{"compound": "monoclinic GaNbS2Se2", "space_group": "Pm, No. 6", "system": "neutral gallium monovacancy (VGa), pure-element reservoirs, 24-atom supercell", "method": "DFT-r2SCAN", "remark": "doubtful: it includes the strain energy of another functional's geometry", "defect formation enthalpy ΔH_f [eV]": 2.42}
{"compound": "tetragonal AgInTe2", "space_group": "I-42d, No. 122", "system": "neutral tellurium monovacancy (VTe), pure-element reservoirs, 32-atom supercell", "method": "AM05", "remark": "doubtful: it includes the strain energy of another functional's geometry", "defect formation enthalpy ΔH_f [eV]": 1.78}
{"compound": "trigonal ordered GaAs0.5Sb0.5", "space_group": "P3m1, No. 156", "system": "neutral gallium-on-arsenic antisite defect (GaAs), pure-element reservoirs, 36-atom supercell", "method": "DFT-PBEsol", "defect formation enthalpy ΔH_f [eV]": 1.39}
{"compound": "trigonal ordered In0.25Ga0.25Al0.5P", "space_group": "P3m1, No. 156", "system": "neutral gallium monovacancy (VGa), pure-element reservoirs, 32-atom supercell", "method": "PET-OMat-S (machine-learned potential)", "defect formation enthalpy ΔH_f [eV]": 4.16}
{"compound": "tetragonal Ca3BN3", "space_group": "P4/mmm, No. 123", "system": "neutral calcium monovacancy (VCa) (6-fold site), pure-element reservoirs, 28-atom supercell", "method": "DFT-PBE", "defect formation enthalpy ΔH_f [eV]": 4.90}
{"compound": "tetragonal BaPt2S3", "space_group": "P41212, No. 92", "system": "neutral lithium interstitial defect (Li(i)), pure-element reservoirs, 24-atom supercell", "method": "DFT-PBE", "defect formation enthalpy ΔH_f [eV]": -0.03}
{"compound": "monoclinic ordered ZnS0.5Se0.5", "space_group": "Cm, No. 8", "system": "neutral sulfur monovacancy (VS) (site 1 of 3), pure-element reservoirs, 36-atom supercell", "method": "PBE+rVV10L", "remark": "doubtful: it includes the strain energy of another functional's geometry", "defect formation enthalpy ΔH_f [eV]": 3.34}
{"compound": "hexagonal ordered AlSe0.5S0.5", "space_group": "P-6m2, No. 187", "system": "neutral sulfur interstitial (S(i)), pure-element reservoirs, 72-atom supercell", "method": "r2SCAN+D3(BJ)", "remark": "doubtful: it includes the strain energy of another functional's geometry", "defect formation enthalpy ΔH_f [eV]": -1.21}
{"compound": "triclinic LaBN2", "space_group": "P-1, No. 2", "system": "neutral boron monovacancy (VB) (site 1 of 3), pure-element reservoirs, 24-atom supercell", "method": "MACE-MPA-0 (machine-learned potential)", "defect formation enthalpy ΔH_f [eV]": 5.10}
{"compound": "A15 Nb3Sn", "space_group": "Pm-3n", "system": "neutral Nb vacancy, 32-atom cell, Sn-rich", "method": "DFT-r2SCAN", "remark": "doubtful: it includes the strain energy of another functional's geometry", "defect formation enthalpy ΔH_f [eV]": 1.54}
{"compound": "trigonal Cu2Al3", "space_group": "P-3m1, No. 164", "system": "neutral carbon interstitial defect (C(i)), supercell size: 30 atoms, chemical potential limit: Cu-rich", "method": "MACE-MPA-0 (machine-learned potential)", "defect formation enthalpy ΔH_f [eV]": 1.99}
{"compound": "InGaSeTe", "system": "neutral Se-on-Te antisite in a sheet, 36-atom cell, from the pure elements", "method": "PBE+D3(BJ)", "remark": "doubtful: it includes the strain energy of another functional's geometry", "defect formation enthalpy ΔH_f [eV]": -0.72}
{"compound": "tetragonal SnSSe", "space_group": "I41md, No. 109", "system": "neutral sulfur monovacancy (VS), pure-element reservoirs, 24-atom supercell", "method": "PET-OMat-S (machine-learned potential)", "defect formation enthalpy ΔH_f [eV]": 1.21}
{"compound": "trigonal ordered Sn0.5Si0.5C", "space_group": "P3m1, No. 156", "system": "neutral carbon monovacancy (VC) (site 4 of 6), pure-element reservoirs, 36-atom supercell", "method": "PBE+D3(BJ)", "remark": "doubtful: it includes the strain energy of another functional's geometry", "defect formation enthalpy ΔH_f [eV]": -0.08}
{"compound": "tetragonal LiPt6Pd", "space_group": "P4/mmm, No. 123", "system": "neutral platinum monovacancy (VPt) (next to 4 Pd and 8 Pt), pure-element reservoirs, 32-atom supercell", "method": "DFT-PBE", "defect formation enthalpy ΔH_f [eV]": 1.30}
{"compound": "trigonal HfZrTiN3", "space_group": "P3m1, No. 156", "system": "neutral titanium monovacancy (VTi), pure-element reservoirs, 24-atom supercell", "method": "DFT-PBEsol", "defect formation enthalpy ΔH_f [eV]": 3.61}
{"compound": "GeSiCSn", "space_group": "P63mc", "system": "neutral C vacancy, 32-atom cell, from the pure elements", "method": "DFT-r2SCAN", "defect formation enthalpy ΔH_f [eV]": 0.35}
{"compound": "r-BN", "space_group": "R3m", "system": "neutral N vacancy, 32-atom cell, B-rich", "method": "rev-vdW-DF2", "defect formation enthalpy ΔH_f [eV]": 5.14}
{"compound": "triclinic CSi7", "space_group": "P1, No. 1", "system": "neutral carbon-on-silicon antisite defect (CSi) (site 7 of 7), -0.75% biaxial strain in the (001) plane (ordered crystal's axes), 32-atom supercell, C-rich conditions", "method": "DFT (LDA)", "remark": "doubtful: it includes the strain energy of another functional's geometry", "defect formation enthalpy ΔH_f [eV]": 1.98}
{"compound": "monoclinic TiWTaC3", "space_group": "Pm, No. 6", "system": "neutral titanium monovacancy (VTi) (site 1 of 2), pure-element reservoirs, 24-atom supercell", "method": "MACE-MPA-0 (machine-learned potential)", "defect formation enthalpy ΔH_f [eV]": 5.34}
{"compound": "cubic BaPtSi", "space_group": "P213, No. 198", "system": "neutral platinum monovacancy (VPt), pure-element reservoirs, 24-atom supercell", "method": "DFT (LDA)", "remark": "doubtful: it includes the strain energy of another functional's geometry", "defect formation enthalpy ΔH_f [eV]": 3.11}
{"compound": "InGaPAs", "space_group": "R3m", "system": "neutral As vacancy, under +1.5% of biaxial strain in the (0001) plane (on the ordered crystal's own axes), 28-atom cell, from the pure elements", "method": "DFT-PBEsol", "remark": "doubtful: it includes the strain energy of another functional's geometry", "defect formation enthalpy ΔH_f [eV]": 1.73}
{"compound": "La2Ti2O7", "space_group": "Cmc21", "system": "neutral O interstitial, 44-atom cell, from the pure elements", "method": "DFT-PBEsol", "defect formation enthalpy ΔH_f [eV]": 1.01}
{"compound": "orthorhombic RhIrO4", "space_group": "Cmmm, No. 65", "system": "neutral oxygen monovacancy (VO) (next to 2 Ir and 1 Rh), pure-element reservoirs, 24-atom supercell", "method": "SevenNet-0 (machine-learned potential)", "defect formation enthalpy ΔH_f [eV]": 2.66}
{"compound": "cubic Na3Bi", "system": "neutral bismuth monovacancy (VBi), supercell size: 32 atoms, chemical potential limit: Bi-rich", "method": "DFT-r2SCAN", "remark": "doubtful", "defect formation enthalpy ΔH_f [eV]": 2.86}
{"compound": "orthorhombic ordered Sn0.5Ge0.5O2", "space_group": "Cmmm, No. 65", "system": "neutral oxygen interstitial (O(i)), pure-element reservoirs, 24-atom supercell", "method": "PBEsol+D3(BJ)", "remark": "doubtful: it includes the strain energy of another functional's geometry", "defect formation enthalpy ΔH_f [eV]": 1.51}
{"compound": "monoclinic Si5C", "space_group": "C2/m, No. 12", "system": "neutral silicon monovacancy (VSi) (site 4 of 5), supercell size: 24 atoms, chemical potential limit: C-rich", "method": "MACE-MPA-0 (machine-learned potential)", "defect formation enthalpy ΔH_f [eV]": 1.78}
{"compound": "orthorhombic W2MoSi6", "space_group": "C222, No. 21", "system": "neutral molybdenum monovacancy (VMo), pure-element reservoirs, 36-atom supercell", "method": "DFT-r2SCAN", "remark": "doubtful: it includes the strain energy of another functional's geometry", "defect formation enthalpy ΔH_f [eV]": 2.98}
{"compound": "monoclinic Sc3InGa2N6", "space_group": "Cm, No. 8", "system": "neutral nitrogen monovacancy (VN) (site 2 of 6), pure-element reservoirs, 24-atom supercell", "method": "DFT-PBE", "remark": "doubtful: it includes the strain energy of another functional's geometry", "defect formation enthalpy ΔH_f [eV]": 1.81}
{"compound": "monoclinic LaY2LuO6", "space_group": "Pm, No. 6", "system": "neutral yttrium monovacancy (VY) (4-fold site), pure-element reservoirs, 30-atom supercell", "method": "DFT-PBEsol", "defect formation enthalpy ΔH_f [eV]": 12.05}
{"compound": "triclinic InGa2Al3As2P4", "space_group": "P1, No. 1", "system": "neutral indium-on-aluminum antisite defect (InAl) (site 3 of 3), pure-element reservoirs, 36-atom supercell", "method": "DFT-PBE", "remark": "doubtful: it includes the strain energy of another functional's geometry", "defect formation enthalpy ΔH_f [eV]": 0.97}
{"compound": "Bi2InSbTe6", "system": "neutral bismuth monovacancy (VBi) (site 1 of 2) in a sheet, pure-element reservoirs, 20-atom supercell", "method": "MACE-MPA-0 (machine-learned potential)", "defect formation enthalpy ΔH_f [eV]": 1.77}